- fcc Ir Σ27 (1 -4 1)/(-11 -4 5) asymmetric grain boundary (θ = 35.4°) with interstitial O, ML-potential energy ranking 2 of 123 (1 = lowest energy), solute loading 1.06 atoms per nm²: PBEsol + SOC + Landauer transport (remark: the same calculation in r2SCAN missed its lab check on pure metals' clean boundaries; the solute changed the boundary's structure) added area-specific resistance vs. the undoped boundary 0.010 fΩ m², ASR (area-specific resistance) 0.658 fΩ m², average probability that an electron coming from the (1 -4 1) grain is reflected 56.1 %, average probability that an electron coming from the (-11 -4 5) grain is reflected 55.8 %, Landauer conductance divided by cross-sectional area 0.8504 ×10¹⁵ S/m²
- Sn-decorated Σ5 (310)[001] symmetric tilt grain boundary in bcc W, substitutional solute on the W site, 6.3 atoms nm⁻²: PBEsol + Landauer transport (remark: the same calculation in r2SCAN missed its lab check on pure metals' clean boundaries; the solute changed the boundary's structure; may not be converged) added area-specific resistance vs. the undoped boundary 1.66 fΩ m², ASR (area-specific resistance) 2.69 fΩ m², electron reflection coefficient R (mean) 71.9 %, Landauer conductance divided by cross-sectional area 0.2672 ×10¹⁵ S/m²
- B impurity in a Σ3 [1-10](112) symmetric tilt boundary of FCC Cu, interstitial, 6.39 solute atoms/nm²: LAK + Landauer transport (remark: the same calculation in r2SCAN missed its lab check on pure metals' clean boundaries; the solute changed the boundary's structure; may not be converged) added area-specific resistance vs. the undoped boundary 0.227 fΩ m², ASR (area-specific resistance) 0.336 fΩ m², electron reflection coefficient R (mean) 27.5 %, Landauer conductance divided by cross-sectional area 0.8162 ×10¹⁵ S/m²